formula & space group & system & functional & remark & energy quantum of the softest of the three localised oxygen vibrations with the host held fixed [meV] & second-lowest of the three local vibrational mode energies of O (host atoms fixed) [meV] & highest vibrational mode energy ħω of O (host atoms fixed) [meV] \\
\hline
TiTaN$_{2}$ & #141 & O$_\text{i}$ defect, energetically preferred site, O surrounded by 2 Ti, 2 Ta and 4 N & r²SCAN & the real crystal is probably full of vacancies, unlike this ideal one & 80 & 84 & 86 \\